Task: estimate the r2SCAN + spin-orbit coupling result for orthorhombic Sn3O4 [Pbam, No. 55] (remark: The undoped crystal's own electrons and holes change the coefficient by 10 μV/K or more up to 10¹⁸ per cm³ at 900 K, and the second set's often at heavier doping and lower temperature too. Those values hang on the gap, and on giving electrons and holes the same relaxation time. r2SCAN usually makes a gap too narrow. HSE06 gives these bands a gap of 1.77 eV).
Answer: undoped Seebeck coefficient with scattering by density of states (600 K) -164 μV/K

Q: What does r2SCAN + spin-orbit coupling give for monoclinic Ta2PtSe7 [C2/m, No. 12] (remark: The undoped crystal's own electrons and holes change the coefficient by 10 μV/K or more up to 10²⁰ per cm³ at 300 K, up to 10²¹ at 600 K and up to 10²¹ at 900 K, and the second set's often at heavier doping and lower temperature too. Those values, of which some even have their sign reversed, hang on the overlap, and on giving electrons and holes the same relaxation time. r2SCAN can close a real gap)?
A: The undoped Seebeck coefficient with scattering by density of states (300 K) is -7 μV/K.

Q: What does r2SCAN + spin-orbit coupling give for orthorhombic Sc2S3 [Fddd, No. 70]?
A: The undoped Seebeck coefficient with scattering by density of states (600 K) is -284 μV/K.

Q: What does r2SCAN + spin-orbit coupling give for K4UO5 [P-1] (remark: The holes are so heavy that they may hop rather than move in bands, which the calculation assumes)?
A: The undoped Seebeck coefficient with scattering by density of states (900 K) is 1211 μV/K.

Task: estimate the r2SCAN + spin-orbit coupling result for rhombohedral KZn4P3 [R-3m, No. 166] (remark: The undoped crystal's own electrons and holes change the coefficient by 10 μV/K or more up to 10¹⁸ per cm³ at 600 K and up to 10¹⁹ at 900 K, and the second set's often at heavier doping and lower temperature too. Those values, of which some even have their sign reversed, hang on the gap, and on giving electrons and holes the same relaxation time. r2SCAN usually makes a gap too narrow. HSE06 gives these bands a gap of 1.17 eV).
Answer: undoped Seebeck coefficient with scattering by density of states (900 K) 2 μV/K

Task: estimate the HSE06 + spin-orbit coupling result for monoclinic CuAs3O8 [C2/m, No. 12].
Answer: undoped Seebeck coefficient with scattering by density of states (600 K) -787 μV/K and undoped Seebeck coefficient with scattering by density of states (900 K) -525 μV/K

Task: estimate the r2SCAN + spin-orbit coupling result for Sb2S3 [P-1].
Answer: undoped Seebeck coefficient with scattering by density of states (900 K) -816 μV/K

Q: What does r2SCAN + spin-orbit coupling give for monoclinic InTaO3 [C2/m, No. 12]?
A: The undoped Seebeck coefficient with scattering by density of states (900 K) is -926 μV/K.

Task: estimate the r2SCAN + spin-orbit coupling result for orthorhombic Ba2BiSbS5 [Cmc2_1, No. 36] (remark: The undoped crystal's own electrons and holes change the coefficient by 10 μV/K or more up to 10²⁰ per cm³ at 300 K, up to 10²⁰ at 600 K and up to 10²⁰ at 900 K, and the second set's often at heavier doping and lower temperature too. Those values hang on the gap, and on giving electrons and holes the same relaxation time. r2SCAN can close a real gap. HSE06 gives these bands a gap of 0.22 eV).
Answer: undoped Seebeck coefficient with scattering by density of states (600 K) -3 μV/K and undoped Seebeck coefficient with scattering by density of states (900 K) 27 μV/K

Task: estimate the HSE06 result for PrZn3P3 [P63/mmc].
Answer: undoped Seebeck coefficient with scattering by density of states (300 K) 268 μV/K, undoped Seebeck coefficient with scattering by density of states (600 K) 164 μV/K and undoped Seebeck coefficient with scattering by density of states (900 K) 96 μV/K

Task: estimate the r2SCAN + spin-orbit coupling result for Pd2Sb [Cmc21] (remark: The undoped crystal's own electrons and holes change the coefficient by 10 μV/K or more up to 10²¹ per cm³ at 300 K, up to 10²¹ at 600 K and up to 10²¹ at 900 K, and the second set's often at heavier doping and lower temperature too. Those values, of which some even have their sign reversed, hang on the overlap, and on giving electrons and holes the same relaxation time. HSE06 gives these bands no gap).
Answer: undoped Seebeck coefficient with scattering by density of states (300 K) -2 μV/K and undoped Seebeck coefficient with scattering by density of states (600 K) -9 μV/K

Q: What does HSE06 + spin-orbit coupling give for cubic HfFeIrAl [F-43m, No. 216]?
A: The undoped Seebeck coefficient with scattering by density of states (900 K) is 744 μV/K.

Task: estimate the r2SCAN + spin-orbit coupling result for α-Ce(SO4)2·4H2O (remark: The undoped crystal's own electrons and holes change the coefficient by 10 μV/K or more up to 10¹⁸ per cm³ at 900 K, and the second set's often at heavier doping and lower temperature too. Those values hang on the gap, and on giving electrons and holes the same relaxation time. r2SCAN usually makes a gap too narrow. HSE06 gives these bands a gap of 2.56 eV; The holes are so heavy that they may hop rather than move in bands, which the calculation assumes).
Answer: undoped Seebeck coefficient with scattering by density of states (600 K) 1171 μV/K

Task: estimate the HSE06 + spin-orbit coupling result for stannite-type Cu2MgSnSe4.
Answer: undoped Seebeck coefficient with scattering by density of states (600 K) -756 μV/K and undoped Seebeck coefficient with scattering by density of states (900 K) -496 μV/K

Q: What does HSE06 + spin-orbit coupling give for hexagonal WAl5 [P6_322, No. 182]?
A: The undoped Seebeck coefficient with scattering by density of states (300 K) is 16 μV/K.

Task: estimate the HSE06 + spin-orbit coupling result for CdC6O4Cl2·3H2O [C2/c].
Answer: undoped Seebeck coefficient with scattering by density of states (900 K) 596 μV/K

Task: estimate the r2SCAN + spin-orbit coupling result for tetragonal Cu2CdSnTe4 [I-42m, No. 121] (remark: The undoped crystal's own electrons and holes change the coefficient by 10 μV/K or more up to 10¹⁹ per cm³ at 300 K, up to 10²⁰ at 600 K and up to 10²⁰ at 900 K, and the second set's often at heavier doping and lower temperature too. Those values, of which some even have their sign reversed, hang on the gap, and on giving electrons and holes the same relaxation time. r2SCAN usually makes a gap too narrow. HSE06 gives these bands a gap of 0.51 eV).
Answer: undoped Seebeck coefficient with scattering by density of states (300 K) -98 μV/K and undoped Seebeck coefficient with scattering by density of states (600 K) -89 μV/K

Q: What does r2SCAN + spin-orbit coupling give for CaAuSb [P63mc] (remark: The undoped crystal's own electrons and holes change the coefficient by 10 μV/K or more up to 10²⁰ per cm³ at 300 K, up to 10²⁰ at 600 K and up to 10²⁰ at 900 K, and the second set's often at heavier doping and lower temperature too. Those values, of which some even have their sign reversed, hang on the overlap, and on giving electrons and holes the same relaxation time. r2SCAN can close a real gap)?
A: The undoped Seebeck coefficient with scattering by density of states (300 K) is -4 μV/K, the undoped Seebeck coefficient with scattering by density of states (600 K) is -7 μV/K and the undoped Seebeck coefficient with scattering by density of states (900 K) is 5 μV/K.

Task: estimate the r2SCAN + spin-orbit coupling result for tetragonal ThPSe [P4/nmm, No. 129] (remark: The undoped crystal's own electrons and holes change the coefficient by 10 μV/K or more up to 10²¹ per cm³ at 300 K, up to 10²¹ at 600 K and up to 10²¹ at 900 K, and the second set's often at heavier doping and lower temperature too. Those values hang on the overlap, and on giving electrons and holes the same relaxation time. r2SCAN can close a real gap).
Answer: undoped Seebeck coefficient with scattering by density of states (300 K) 2 μV/K

Task: estimate the r2SCAN + spin-orbit coupling result for rhombohedral SrAg4Sb2 [R-3m, No. 166] (remark: The undoped crystal's own electrons and holes change the coefficient by 10 μV/K or more up to 10²¹ per cm³ at 300 K, up to 10²¹ at 600 K and up to 10²¹ at 900 K, and the second set's often at heavier doping and lower temperature too. Those values, of which some even have their sign reversed, hang on the overlap, and on giving electrons and holes the same relaxation time. r2SCAN can close a real gap. HSE06 gives these bands no gap).
Answer: undoped Seebeck coefficient with scattering by density of states (300 K) 2 μV/K

Q: What does HSE06 + spin-orbit coupling give for full-Heusler Fe2NbAl [Fm-3m, No. 225]?
A: The undoped Seebeck coefficient with scattering by density of states (600 K) is -313 μV/K and the undoped Seebeck coefficient with scattering by density of states (900 K) is -278 μV/K.

Q: What does HSE06 + spin-orbit coupling give for hexagonal LuAl3C3 [P6_3/mmc, No. 194]?
A: The undoped Seebeck coefficient with scattering by density of states (300 K) is 353 μV/K.

Q: What does r2SCAN + spin-orbit coupling give for rhombohedral Sr6P3N [R-3, No. 148] (remark: The undoped crystal's own electrons and holes change the coefficient by 10 μV/K or more up to 10¹⁸ per cm³ at 900 K, and the second set's often at heavier doping and lower temperature too. Those values hang on the gap, and on giving electrons and holes the same relaxation time. r2SCAN usually makes a gap too narrow; The holes are so heavy that they may hop rather than move in bands, which the calculation assumes)?
A: The undoped Seebeck coefficient with scattering by density of states (600 K) is -934 μV/K.

Task: estimate the r2SCAN + spin-orbit coupling result for orthorhombic SrYCuSe2S [Cmcm, No. 63].
Answer: undoped Seebeck coefficient with scattering by density of states (600 K) -862 μV/K